When TiAl (space group Pmmm, orthorhombic) is calculated with AM05, the DOS within ~0.2 eV of EF is 0.947 states/eV per atom. When a (010)-oriented surface of TiTaSi4 (space group P21/m, monoclinic) (3.6 Å slab) is calculated with LDA, the DOS within ~0.2 eV of EF is 0.568 states/eV per atom. We ran LDA on a film, in (001) orientation, of VW2 (parent-cubic {110} orientation, with a thickness of about 13 Å) and found that its DOS within ~0.2 eV of EF is 0.711 states/eV per atom. When a 2D form of Hf2P3I3 (space group Pm, monoclinic) (2 monolayers) is calculated with PBE+D3(BJ) (remark: doubtful: differences from other cells or methods may come from unequal k-meshes, smearings or other settings), the DOS within ~0.2 eV of EF is 0.214 states/eV per atom. When a (110)-oriented surface of Fe2PtPd (space group Pmmm, orthorhombic) (4.3 Å slab) is calculated with WC, the DOS within ~0.2 eV of EF is 0.836 states/eV per atom, the spin polarization around the Fermi energy is -64.83 % and the largest atomic spin magnetic moment is 3.071 μB. We ran PBE on NbW2Mo (space group Cmm2) and found that its DOS within ~0.2 eV of EF is 0.418 states/eV per atom and its mean carrier speed at the Fermi energy is 7.277 10⁵ m/s. When the (110) surface of Co2FeAl (space group Fm-3m) (4.0 Å film) is calculated with PBE, the DOS within ~0.2 eV of EF is 1.019 states/eV per atom, the spin polarization around the Fermi energy is -45.62 % and the largest atomic spin magnetic moment is 2.665 μB. We ran RPBE on a (010)-oriented surface of TiMo (space group Cmmm, orthorhombic) (21.0 Å slab) and found that its DOS within ~0.2 eV of EF is 1.224 states/eV per atom. We ran r²SCAN on the (001) surface of Ru2GaBi (space group P21) (15.2 Å film) and found that its DOS within ~0.2 eV of EF is 0.796 states/eV per atom. We ran PBEsol on a (11-20)-oriented surface of FePd (space group R-3m, rhombohedral) (6.8 Å slab) and found that its DOS within ~0.2 eV of EF is 0.984 states/eV per atom, its spin polarization around the Fermi energy is -58.65 % and its largest atomic spin magnetic moment is 3.182 μB. We ran PBE on a film, in (11-20) orientation, of SrLa (around 8 Å in thickness) and found that its DOS within ~0.2 eV of EF is 1.857 states/eV per atom. We ran PBE on CoNiSi2 (space group Pmc21, orthorhombic) and found that its DOS within ~0.2 eV of EF is 0.335 states/eV per atom. When a (001)-oriented surface of rocksalt HfN (9.0 Å slab) is calculated with PBEsol, the DOS within ~0.2 eV of EF is 0.448 states/eV per atom. We ran vdW-DF-cx on a (110)-oriented surface of Ti2GaAl (space group Pmmm, orthorhombic) (9.3 Å slab) and found that its DOS within ~0.2 eV of EF is 1.104 states/eV per atom. We ran BLYP on a (110)-oriented surface of bcc Fe (8.0 Å slab) and found that its DOS within ~0.2 eV of EF is 1.046 states/eV per atom, its spin polarization around the Fermi energy is -53.39 % and its largest atomic spin magnetic moment is 2.749 μB. We ran PBEsol on a (001)-oriented surface of ZrVP (space group Pnma, orthorhombic) (3.9 Å slab) and found that its DOS within ~0.2 eV of EF is 1.063 states/eV per atom. We ran r²SCAN on a (110)-oriented surface of BaSrPt2Sb6 (space group Amm2, orthorhombic) (8.0 Å slab) (remark: doubtful) and found that its DOS within ~0.2 eV of EF is 0.426 states/eV per atom. We ran PBE on the (110) surface of AgCoAl (space group I4mm) (6.1 Å film) and found that its DOS within ~0.2 eV of EF is 0.947 states/eV per atom. When a 2D form of PdTa2S2Se4 (space group C2/m, monoclinic) (thickness 1 layer) is calculated with PBE+D3(BJ), the DOS within ~0.2 eV of EF is 0.163 states/eV per atom. We ran PBE on a (100)-oriented surface of LaPdGa3 (space group I-4m2, tetragonal) (6.3 Å slab) and found that its DOS within ~0.2 eV of EF is 0.585 states/eV per atom. When a sheet of TaSnSe4 (space group P2/m) (2 layers) is calculated with LDA, the DOS within ~0.2 eV of EF is 0.407 states/eV per atom. When a (001)-oriented surface of MoPt2-type VPt2 (12.6 Å slab) is calculated with PBE, the DOS within ~0.2 eV of EF is 1.181 states/eV per atom. We ran r²SCAN on TiIrSi2 (space group P21/m, monoclinic) and found that its DOS within ~0.2 eV of EF is 0.484 states/eV per atom. When the (11-20) surface of Ti2Sn (space group P63/mmc) (4.7 Å film) is calculated with PBEsol, the DOS within ~0.2 eV of EF is 1.320 states/eV per atom. We ran PBE on a (11-20)-oriented surface of NbSiC2 (space group P3m1, trigonal) (9.7 Å slab) and found that its DOS within ~0.2 eV of EF is 0.384 states/eV per atom. When a (100)-oriented surface of MnP-type PtSi (8.4 Å slab) is calculated with PBE, the DOS within ~0.2 eV of EF is 0.357 states/eV per atom. We ran MS2 on a (010)-oriented surface of Pb2Si (space group Imm2, orthorhombic) (20.8 Å slab) (remark: doubtful: the cells may differ in a second way, such as a distortion that only some of them made, so their differences needn't come from the stated change) and found that its DOS within ~0.2 eV of EF is 0.304 states/eV per atom. We ran PBE on a (100)-oriented surface of CaPd2P2 (space group I4/mmm, tetragonal) (4.1 Å slab) (remark: doubtful) and found that its DOS within ~0.2 eV of EF is 0.226 states/eV per atom. When AlVSe4 (space group P2/m, monoclinic) is calculated with PBE+D3(BJ), the DOS within ~0.2 eV of EF is 0.455 states/eV per atom, the spin polarization around the Fermi energy is 39.36 % and the largest atomic spin magnetic moment is 0.536 μB. When a (100)-oriented surface of LiLaSb2 (space group P4/nmm, tetragonal) (8.7 Å slab) is calculated with PBEsol (remark: doubtful), the DOS within ~0.2 eV of EF is 0.387 states/eV per atom. We ran r²SCAN on a (100)-oriented surface of HfZrN (space group Pmn21, orthorhombic) (8.2 Å slab) and found that its DOS within ~0.2 eV of EF is 0.726 states/eV per atom. When a (101)-oriented surface of ThCr2Si2-type BaRh2As2 (11.5 Å slab) is calculated with PBEsol, the DOS within ~0.2 eV of EF is 0.519 states/eV per atom.